[r2SCAN+SOC] tetragonal ordered Ba0.8Ca0.2Te (I4/mmm): hole conductivity effective mass (directional harmonic mean) = 0.390 m_e
[MACE-MPA-0 (machine-learned potential)] TiSiC2 (P63mc): modulus of rigidity (Hill average) = 56.33 GPa, isotropic Young's modulus in the Voigt–Reuss–Hill (VRH) scheme = 148.3 GPa, elastic stiffness c11 = 293.3 GPa, elastic stiffness c12 = 135.2 GPa, elastic stiffness c13 = 114.4 GPa, elastic stiffness c33 = 111.1 GPa
[PBEsol] orthorhombic Ag1 Cs3 O2 (Ibam) (remark: doubtful): hole conductivity effective mass (directional harmonic mean) = 2.517 m_e
[PET-MAD-S 1.6+D3(BJ) (machine-learned potential)] tetragonal Cu2 Sr1 Te2 (I4/mmm), under uniaxial strain of -1.2% in the [100] direction: lowest optical phonon frequency at Γ (imaginary shown as negative) = 54.09 cm⁻¹
[PBEsol] stannite Cu2HgSnSe4 (I-42m), under uniaxial strain of +1.5% in the [110] direction: strain-induced change in total energy = 1.020 meV atom⁻¹, σ_uniaxial (tensile > 0) = 0.888 GPa
[PBEsol] monoclinic ordered ZrTe0.75S0.25 (Pm): bulk modulus B0 = 99 GPa
[r2SCAN] orthorhombic ordered In0.25Al0.75P0.75Sb0.25 (Pmm2) (remark: without LO-TO splitting): top zone-centre optical mode = 428 cm⁻¹
[PBEsol] monoclinic Br4 In1 K1 Tl2 (P2/m), (100)-plane biaxial strain: -1.6%: V/N = 34.7 A^3/atom
[PET-OMAD-S (machine-learned potential)] rhombohedral Hg3 K1 Na2 P1 Sb1 (R3m) (remark: doubtful: it relaxed to a cell whose proportions differ from the given one's by over 8%): E_f = -0.11 eV per atom
[PBEsol] tetragonal C1 In1 Ti2 Y1 (P4/mmm): elastic stiffness c33 = 260.6 GPa, elastic stiffness c44 = 64.42 GPa, orientationally averaged unscreened plasma frequency = 3.030 eV, intraband plasma frequency ωp (E ∥ ab) = 2.955 eV, ωp ∥ c = 3.175 eV, ρ0λ averaged over transport directions = 15.79 10⁻¹⁶ Ω m²
[PBEsol] Mg2STe (P3m1), +2.25% biaxial strain in the (0001) plane, other dimensions held (remark: without LO-TO splitting): top zone-centre optical mode = 326 cm⁻¹
[PBEsol] Sc4P3Se (Pm-3m): resistivity ρ at 300 K = 15.0 uOhm cm
[PET-OMat-S (machine-learned potential)] cubic Al1 Co4 Nb1 (F-43m): lowest optical phonon frequency at Γ (imaginary shown as negative) = -34.32 cm⁻¹
[PBEsol] tetragonal Ba2 O4 V1 (I4/mmm), (100)-plane biaxial strain: +3%: net spin moment = 0.11 μ_B/atom
[r2SCAN] monoclinic Ca1 Cd1 H6 Ru1 (Cm), in the BaRuCdH6 lattice: lowest optical phonon frequency at Γ (imaginary shown as negative) = 64.93 cm⁻¹, orientationally averaged electronic relative permittivity εr,∞ = 4.638, directionally averaged long-wavelength refractive index = 2.154
[PBEsol] trigonal Au1 Co1 Sn2 (P-3m1): elastic Debye temperature θD = 263.8 K
[PBEsol+D3(BJ)] Cd3HgTe4 (R3m): calculated band-gap energy = 0.41 eV; vs lab value: Cd0.75Hg0.25Te (alloy, F-43m): optical gap 1.03 eV (film, electrodeposited, annealed at 300 C, optical absorption)
[MVS] orthorhombic Pt1 Ta5 (Cmmm), in the V5Pt lattice: average DOS within approximately ±0.2 eV of the Fermi level = 0.504 states/eV per atom
[PET-OMAD-S+D3(BJ) (machine-learned potential)] triclinic ordered Mg0.5Hg0.5PbAs1.5P0.5 (P1), in the MgHgSn2As3P lattice (remark: without LO-TO splitting): top zone-centre optical mode = 381 cm⁻¹
[r2SCAN] tetragonal Gd1 N1 Sn1 (P4/nmm), external pressure of 0.5 GPa: average DOS within approximately ±0.2 eV of the Fermi level = 0.461 states/eV per atom, spin polarization near EF = 27.68 %, highest spin magnetic moment among all atomic sites = 6.875 μB
[MACE-MPA-0 (machine-learned potential)] orthorhombic Al1 Ir1 Ru1 Ta1 (Pmmm): V/N = 14.9 A^3/atom
[HSE06] tetragonal Cu2 Mg1 Te4 V1 (I-42m), in the MgCu2SnTe4 lattice: calculated band-gap energy = 0.00 eV
[HISS] tetragonal Si1 Ta1 (I4_1md): V/N = 16.7 A^3/atom
[r2SCAN] tetragonal Ga1 Hf4 Ni1 (I422): E_f = -0.35 eV per atom
[optB86b-vdW] tetragonal Al1 Pt1 Si1 (P4/nmm): average DOS within approximately ±0.2 eV of the Fermi level = 0.381 states/eV per atom
[r2SCAN] BaSrV2O7 (C2) (remark: doubtful): average electron effective mass = 3.04 m_e
[EAM (force field)] tetragonal Ag1 Au6 (P4/mmm): V/N = 18.1 A^3/atom
[r2SCAN+D3(BJ)] trigonal Ga3 In3 S3 Se1 Te2 (P31m): lowest optical phonon frequency at Γ (imaginary shown as negative) = 48.55 cm⁻¹
[HISS] TaRh2Zn (P4/mmm): calculated band-gap energy = 0.00 eV
[SOGGA] ScTiMo4 (F-43m): average DOS within approximately ±0.2 eV of the Fermi level = 0.758 states/eV per atom
[PBEsol] orthorhombic Br5 Cs1 In1 Rb1 (Pmmm) (remark: doubtful): hole conductivity effective mass (directional harmonic mean) = 1.083 m_e
[PBEsol] cubic H6 La1 Na1 Os1 (F-43m): hole conductivity effective mass (directional harmonic mean) = 2.384 m_e, modulus of rigidity (Hill average) = 35.19 GPa, isotropic Young's modulus in the Voigt–Reuss–Hill (VRH) scheme = 89.25 GPa, elastic stiffness c11 = 113.9 GPa, elastic stiffness c12 = 39.28 GPa